Computed values

crystal & case & method & remark & switching barrier [meV per formula unit] & energy of the reversed state relative to the start, with the dopants left in place [meV per formula unit] & spontaneous polarization (half the charge switched along c) [μC/cm²] \\
\hline
polar orthorhombic (Pca21) HfO2 with Se on 3.12% of the anion sites & stress-free, Hf32O62Se2 cell, uniform polarization reversal with the polar and spacer layers swapping roles & r2SCAN+rVV10 & not checked against measurements & 97.0 & 48.6 & 57.6 \\
polar orthorhombic (Pca21) ZrO2 with Lu on 6.25% of the cation sites and compensating vacancies on 1.56% of the O sites & (001) film at +2% biaxial strain, one quasi-random Zr30Lu2O63 cell, uniform polarization reversal through the tetragonal structure & LDA & not checked against measurements; the tetragonal structure is no minimum here, so the path may pass by others & 34.8 & 7.0 & 46.2 \\